Calculations on C₂₆H₂₆S₂ (P-1, triclinic) with r2SCAN+rVV10 yield an electric field gradient Vzz at S of -18.5 ×10²¹ V/m², an asymmetry parameter η of the S EFG tensor of 0.99, a magnitude of the S quadrupole coupling constant of 31.1 MHz and a highest zero-field quadrupole resonance frequency of the S nuclei of 17.9 MHz.

With r2SCAN shifted to the HSE06 gap, we obtain for elpasolite Rb₂NaGdF₆ a lowest photon energy with direct absorption coefficient α_dir ≥ 10 μm⁻¹ of 9.38 eV, an α_direct at λ = 589 nm of 0.00 per μm and an ideal PCE at 0.5 μm absorber thickness (direct transitions only) of 0.0 %.

With DFT (r2SCAN), we obtain for LaZn₂Si₂ (P4/nmm, tetragonal) an atomic volume of 18.8 Å^3/atom.

With r2SCAN+U, we obtain for K3Ca2UO6 (C2/m) a spontaneous magnetization of 0.060 T.

With r2SCAN shifted to the HSE06 gap, we obtain for silinaite (NaLiSi₂O₅·2H₂O) a principal refractive index at 589 nm (axis inclined 20° to c) of 1.51, a RI at 589 nm (along b) of 1.51 and a real part of the refractive index at 589 nm with the electric field 27° off the a axis of 1.53. Experiment gives it a refractive index of 1.515 (silinaite, at 589 nm, least principal value).

With r2SCAN+rVV10, we obtain for AgCuSe (Cm, monoclinic) a m*_DOS (electrons) of 0.38 m0, an electron effective density of states (Nc) at room temperature of 5.9e+18 per cm³, an energy separation to the next conduction band of 1.00 eV, a valence-band hole effective mass of 0.58 m0, a density of states effective mass of holes of 2.3 m0 and an effective density of states for holes at room temperature of 8.7e+19 per cm³.

Calculations on CaRu2SiP (I4mm) with DFT (r2SCAN) yield a λ at the reflectance dip of 410 nm and a minimum reflectance of the dip of 33 %.

Calculations on Ba₂AuZn (Amm2, orthorhombic) with DFT (r2SCAN) yield an unscreened Drude plasma frequency ħω_p of 3.22 eV, a minimum unscreened ħω_p over polarizations of 2.49 eV, a ħω of the lowest plasmon of 7.39 eV, a quasi-static Q_LSPR (−ε1/ε2) at 633 nm of 1.1, an αs (opaque sample) of 38 % and a T_vis of a 10 nm film of 51 %.

Calculations on As8Se9 (R-3m) with r2SCAN+rVV10 yield an atomic volume of 23.0 Å^3/atom.

With DFT (r2SCAN), we obtain for Ni5IrZn4 (P4/mmm) a spontaneous magnetization of 0.16 T and a Fermi-level spin polarization of -10 %.

Calculations on La₂ReO₅ (I4/m, tetragonal) with r2SCAN + spin-orbit coupling yield a spin splitting ΔEVB of 0.00 meV, a linear-in-k valence-band spin-splitting parameter of 0.00 eV Å, a spin splitting ΔCB of 0.00 meV and a spin-splitting coefficient α for conduction electrons of 0.00 eV Å.

With DFT (r2SCAN), we obtain for FeRuSi₂ (P4/mmm, tetragonal) a R(450 nm) of 44 %, a R(550 nm) of 44 %, a R(633 nm) of 42 % and a R(650 nm) of 41 %.

Calculations on ErZn₁₂ (I4/mmm, tetragonal) with DFT (r2SCAN) yield an Im ε_inter at ħω = 0.5 eV of 59, an Im ε_inter at ħω = 0.75 eV of 55, an Im ε_inter at ħω = 1 eV of 47, an Im ε_inter at ħω = 1.25 eV of 33, an Im ε_inter at ħω = 1.5 eV of 31 and an Im ε_inter at ħω = 2 eV of 35.

With DFT (r2SCAN), we obtain for GdHTe (P-6m2, hexagonal) an energy separation to the next valence band of the same spin of 0.27 eV.

Calculations on Ni₄AlSi (C2/m, monoclinic) with DFT (r2SCAN) yield a CIELAB lightness L* of 76, a CIE 1976 a* coordinate of 2, a CIELAB b* of 11 and a C* (CIELAB color) of 11.

With DFT (r2SCAN), we obtain for Sr₃PdGe₃ (C2/m, monoclinic) an average partial charge on strontium by Bader partitioning of 1.35 e, an average partial charge on palladium by Bader partitioning of -0.90 e and an average partial charge on germanium by Bader partitioning of -1.05 e.

Calculations on Ta₆MoIr (I4/mmm, tetragonal) with DFT (r2SCAN) yield a DOS at the Fermi level (SOC included) of 0.48 per eV per atom.

Calculations on Li₆CuB₄O₁₀ (P-1, triclinic) with r2SCAN shifted to the HSE06 gap yield a lowest photon energy with direct absorption coefficient α_dir ≥ 1 μm⁻¹ of 5.97 eV, a calculated absorption threshold measured from the band-gap energy of 1.67 eV, a lowest photon energy with direct absorption coefficient α_dir ≥ 10 μm⁻¹ of 6.08 eV, an α_direct at λ = 589 nm of 0.00 per μm and an ideal PCE at 0.5 μm absorber thickness (direct transitions only) of 0.0 %.

Calculations on PuPd₅Al₂ (I4/mmm, tetragonal) with DFT (r2SCAN) yield an electron occupation of the 6d subshell per plutonium atom of 2.4, a centre of gravity of the occupied Pu 6d states with respect to the Fermi energy of -3.11 eV, an electron occupation of the 5f subshell per plutonium atom of 5.3, a centre of gravity of the occupied Pu 5f states with respect to the Fermi energy of -1.15 eV, an electron occupation of the 4d subshell per palladium atom of 9.3 and a centre of gravity of the occupied Pd 4d states with respect to the Fermi energy of -3.51 eV.

Calculations on Hf₂RuSi₂ (Immm, orthorhombic) with DFT (r2SCAN) yield a N(EF) of 0.44 per eV per atom.

Calculations on CsKSiSeS2 (C2/m) with r2SCAN+rVV10 shifted to the HSE06 gap yield a RI at 589 nm (along b) of 1.92, a refractive index at 589 nm nearly normal to the bc plane of 2.03 and a principal refractive index at 589 nm (axis inclined 5° to c) of 2.08.

Calculations on La₄SbTe₃ (I4/mmm, tetragonal) with r2SCAN+rVV10 yield an Im ε_inter at ħω = 0.5 eV of 3.6, an Im ε_inter at ħω = 0.75 eV of 1.3, an Im ε_inter at ħω = 1 eV of 1.0, an Im ε_inter at ħω = 1.25 eV of 1.4, an Im ε_inter at ħω = 1.5 eV of 1.9 and an Im ε_inter at ħω = 2 eV of 4.5.

Calculations on LuPdZn (P-62m) with DFT (r2SCAN) yield a λ at the reflectance dip of 500 nm and a minimum reflectance of the dip of 45 %.

With DFT (r2SCAN), we obtain for Cr3RhIr4 (I4/mmm) a normalized volume derivative of the magnetic moment, (V/M)(dM/dV) of 1.67 and a bulk modulus of 256 GPa.